DFT results

Calculations on LaMnB4C [Cmmm] with r²SCAN yield a ρ of 5.48 g/cm3, an energy above the convex hull of competing phases of 188 meV/atom, a cohesive energy of 6.00 eV/atom and an electronic density of states at the Fermi level N(EF) of 0.26 per eV per atom.
With r²SCAN, we obtain for Ni4ScLu [#216] a formation energy per atom of -0.47 eV/atom.
With HSE, we obtain for ordered Cs0.5Na0.5H [#152] a computed Eg^dir of 4.14 eV.
With r²SCAN+U, we obtain for Rb2K2V4O11 [C2] a formation energy per atom of -2.37 eV/atom.
Calculations on Fe2O3 [#12] with r²SCAN+U yield an energy lowering from the most stable collinear to a non-collinear spin structure of 0.0 meV per magnetic atom, a non-collinear energy gain ΔE at fixed cell and atomic positions of 0.0 meV per magnetic atom, a noncoplanar energy gain ΔE vs. the lowest collinear or coplanar spin arrangement of 0.0 meV per magnetic atom, a stabilization energy of the most stable spin configuration found, collinear or not, relative to the trial's own configuration of 0.0 meV per magnetic atom, a net magnetization per magnetic atom after relaxation of the spin directions of 0.00 μ_B and a magnetisation with non-collinear order allowed of 0.00 T.
With HSE, we obtain for AgHSe [Ama2] a computed Eg^dir of 1.29 eV.
Calculations on Tl2MgAc [#225] with r²SCAN yield a ρ of 9.23 g/cm3, an energy above the convex hull of competing phases of 59 meV/atom, a cohesive energy of 2.69 eV/atom and an electronic density of states at the Fermi level N(EF) of 0.47 per eV per atom.
With GGA-PBE, we obtain for Pd2MgEu [#225] a largest atomic magnetic moment of 6.58 μ_B, a μ0M of 0.00 T, an abs(P(EF)) of 0.0 % and a magnetic energy difference ΔE = E_other − EFM (lowest-energy other order) of -4 meV per magnetic atom.
Calculations on HgK4P2 [#166] with GGA-PBE yield a ρ of 2.71 g/cm3, an energy above the convex hull of competing phases of -51 meV/atom and a cohesive energy of 1.91 eV/atom.
Calculations on Co2Y5Te2 [#63] with r²SCAN yield a total magnetic moment per atom of 0.03 Bohr magnetons per atom.
With r²SCAN, we obtain for RbNiCl3 [P63/mmc] a ρ of 3.34 g/cm3, an energy above the convex hull of competing phases of -33 meV/atom and a cohesive energy of 3.44 eV/atom.
With r²SCAN, we obtain for FeK2IO6 [#225] a cell volume per atom of 12.0 A^3/atom.
With r²SCAN+rVV10, we obtain for BaSe3 [#113] a modulus of rigidity of 23 GPa and a tensile modulus of 58 GPa.
With PBEsol+DMFT at 600 K, paramagnetic, we obtain for CrCs2S2 [#72] (double counting: following, kelvin: 600) a computed energy gap of the paramagnetic state from dynamical mean-field theory of 0.0 eV, a maximum single-axis long-lived local moment of the paramagnetic phase from DMFT of 3.8 μ_B and a largest equal-time local moment ⟨m_z²⟩^(1/2) from dynamical mean-field theory (DMFT) of 3.97 μ_B.
Calculations on TlMg4SbAs2 [#123] with r²SCAN yield a cell volume per atom of 26.6 A^3/atom.
Calculations on Rh4NaAs2Te [#123] with r²SCAN yield a total magnetic moment per atom of 0.00 Bohr magnetons per atom.
Calculations on CrTe2 [R-3m] with r²SCAN yield a cell volume per atom of 27.5 A^3/atom.
Calculations on SnZrNi2S6 [#146] with r²SCAN yield a computed Eg^dir of 1.02 eV.
Calculations on Be5Ni2Co [#123] with PBE, from the elastic constants yield a longitudinal elastic wave velocity of the polycrystalline aggregate of 7.75 km s⁻¹, a transverse elastic wave velocity vt of the polycrystalline material of 4.59 km s⁻¹ and a θD from the elastic constants Cij of 731 K.
With GGA-PBE, we obtain for Fe2BaO4 [#5] a ρ of 4.51 g/cm3, an energy above the convex hull of competing phases of 10 meV/atom and a cohesive energy of 5.31 eV/atom. Experimentally, Fe2BaO4 (hexagonal, P63/mmc) has a density of 4.78 g/cm³ (298 K, X-ray).
With r²SCAN, we obtain for AlPt2Mg [#225] a cell volume per atom of 14.8 A^3/atom.
Calculations on MgBi2O6 [#162] (spin-unpolarized) with r²SCANh yield a cell volume per atom of 12.7 A^3/atom.
With r²SCAN, we obtain for NaLiMg2H6 [Pmc21] a total magnetic moment per atom of 0.00 Bohr magnetons per atom.
With r²SCAN+rVV10, we obtain for Mg2H2O [#164] a total magnetic moment per atom of 0.00 Bohr magnetons per atom.
With r²SCAN, we obtain for ScAuO2 [#194] a ρ of 8.24 g/cm3, an energy above the convex hull of competing phases of 12 meV/atom and a cohesive energy of 5.71 eV/atom.
Calculations on C14 Mn2Hf with GGA-PBE yield a total magnetic moment per atom of 0.39 Bohr magnetons per atom.
Calculations on MnPt2(CN)4 [P-1] with GGA-PBEsol yield a formation energy per atom of 0.31 eV/atom.
Calculations on AlLiH4 [#30] with HSE yield a computed band gap Eg of 4.64 eV.
With r²SCAN+rVV10, we obtain for HgCs2Cl4 [#40] a ρ of 4.02 g/cm3 and a cohesive energy of 2.78 eV/atom.
With r²SCAN+D3, we obtain for S3O4Cl4 [#1] a formation energy per atom of -0.68 eV/atom.
Calculations on infinite-layer FeSrO2 (double counting: following, kelvin: 600) with PBEsol+DMFT at 600 K yield a magnetic-ion contribution to the states at the poorer edge of that gap of 0.0 %.
Calculations on LuK2Te2Cl [#194] with r²SCAN+rVV10 yield an energy above the convex hull of competing phases of 26 meV/atom.